Simulation summary

compound & case & functional & remark & result \\
\hline
ordinary Al–O bond in the vicinity of the interface of amorphous HfO$_{2}$ on amorphous Al$_{2}$O$_{3}$ & 0.3 Å into the amorphous Al2O3 from interface 2, total charge 0, reaction: Al-O + H2O → Al-OH + H-O & HSE06 & one path at one site in one model; not checked against measurements & energy of the initial state relative to the neutral site alone and H2O in the gas 0.32 eV; energy of the transition state relative to the neutral site alone and H2O in the gas 1.14 eV; energy of the final state relative to the neutral site alone and H2O in the gas 1.06 eV \\
3C-SiC & substitutional nickel impurity at the silicon site, lowest-energy structure taken separately for each charge & HSE06 & not checked against measurements & lowest principal value of the elastic dipole (positive if it expands the crystal) (charge 0) -2.4 eV; middle principal value of the elastic dipole (positive if it expands the crystal) (charge 0) 5.1 eV; highest principal value of the elastic dipole (positive if it expands the crystal) (charge 0) 5.1 eV \\
beta-Si$_{3}$N$_{4}$ & substitutional titanium impurity at the silicon site neighboring a hydrogen interstitial defect, charge 0, spin 1/2, about Cs symmetry, nucleus: H with 1 N at 1.03 Å and 1 Ti at 2.32 Å, part of the defect, 2.32 Å from the atom with the most spin & PBEsol on HSE06 geometries & - & isotropic ¹H hyperfine coupling a 4.28 MHz; axial ¹H hyperfine coupling b (A∥ = a + 2b) 5.51 MHz; net spin on the atom (in its Voronoi cell) 0.016 electrons \\
a-SiO$_{2}$ with 4.1 F/nm² & reaction F* + aniline → NHPh* + HF, supercell area of 1.45 nm² & r2SCAN+rVV10 & this method missed its lab check on barriers; one patch of a glass that a learned potential made; the slab has a lower form & activation barrier (from the adsorbed state) 1.42 eV; transition-state energy (relative to the separated reactants) 0.71 eV \\
otherwise H-covered Si(001)-2×1 with rebonded SB steps & reaction GeH3CH3(g) → GeH2CH3* + H* (dissociative adsorption) at two neighbouring rebonded atoms at a step's foot (bare Si and bare Si), 4.73 nm² cell & r2SCAN+rVV10 & not checked against measurements & adsorption energy before reaction (negative if bound) -0.39 eV; reaction energy (from the separated reactants to the product) -2.68 eV \\
a-Al$_{2}$O$_{3}$ with 7.2 F/nm² & full inhibitor layer of aniline (bound by aniline → aniline*), 0.9 molecules per nm² in a 1.11 nm² surface cell & transition-state theory on rev-vdW-DF2//r2SCAN+rVV10 & r2SCAN+rVV10 missed its lab check on layers' densities and losses; one more molecule would fit; one patch of a glass that a learned potential made; the slab has a lower form & log10 of the rate constant of molecular desorption in s⁻¹ (150 °C) -2.5; log10 of the rate constant of molecular desorption in s⁻¹ (250 °C) 1.5; log10 of the rate constant of molecular desorption in s⁻¹ (350 °C) 4.2; log10 of the rate constant of molecular desorption in s⁻¹ (450 °C) 6.1 \\
wurtzite AlN co-doped with Mg (4.17% of cation sites) and Zr (4.17% of cation sites) & no applied stress, one quasirandom Al$_{44}$Mg$_{2}$Zr$_{2}$N$_{48}$ supercell, single-domain homogeneous reversal by way of the h-BN-type structure & r2SCAN & the same calculation in r2SCAN+rVV10 missed its lab check; real films switch at far lower fields & intrinsic coercive field from the path's steepest slope (forward) 27.2 MV/cm; intrinsic coercive field from the path's steepest slope (backward) 27.0 MV/cm \\
polar orthorhombic (Pca21) ZrO2 with Ni on 3.12% of the cation sites and compensating vacancies on 1.56% of the O sites & stress-free, one quasi-random Zr31NiO63 cell & PBEsol & not checked against measurements & mean optical permittivity 5.52 \\